compound & case & method & remark & stable charge state throughout the Si band gap [e] \\
\hline
regular Si-Si bond + O near the SiO$_{2}$/Si(001) interface (model 3) & at a depth of 1.6 Å in the Si from interface 1 & HISS & one site in one model; shallow levels aren't counted & 0.00 \\
an O vacancy near the interface of HfO2/SiO2 on Si(110) & 2.9 Å into the amorphous HfO2 from interface 2, the first interface of SiO2 with HfO2, at a site bonded to 4 Hf & HSE06 & one site in one model; shallow levels aren't counted; the defect moves or rebonds away from this site; a lower structure may be missing & 2 \\
Si_db + H (site back-bonded to three Si) near the interface of an Al$_{2}$O$_{3}$ film on a Si(001) substrate & 0.9 Å beneath the top (001) surface of Si in contact with Al$_{2}$O$_{3}$, interface 1 & r2SCAN & one site in one model; shallow levels aren't counted; a lower structure may be missing & 0.00 \\
V_N near the Si$_{4}$O$_{5}$N$_{2}$/Si(001) interface & at a depth of 1.9 Å in amorphous Si$_{4}$O$_{5}$N$_{2}$ from interface 2, 3-fold coordinated by Si & TASK & one site in one model; shallow levels aren't counted; the defect moves or rebonds away from this site & 1 \\
H interstitial near the Si(001) interface with Si$_{3}$N$_{4}$ & 1.3 Å from interface 2 in a-Si$_{3}$N$_{4}$, bonded to 1 N for q = +1 and to 1 Si for q = -1 & HISS & one site in one model; shallow levels aren't counted & 1 \\
a Si dangling bond (backed by three Si) with added Cl near the interface of HfO2 on Si(001) & 0.6 Å into the Si from interface 1, the upper (001) face of Si against HfO2 & r2SCAN & one site in one model; shallow levels aren't counted; a lower structure may be missing & 0.00 \\
an O vacancy near the interface of ZrO2/SiO2 on Si(001) & 2.2 Å into the amorphous SiO2 from interface 1, the upper (001) face of Si against SiO2, at a site bonded to 2 Si & TASK & one site in one model; shallow levels aren't counted & 0.00 \\
a Si dangling bond (backed by two N and one O) with added H near the interface of Si2N2O on Si(001) & 3.5 Å into the amorphous Si2N2O from interface 1 & HISS & one site in one model; shallow levels aren't counted; a lower structure may be missing & 0.00 \\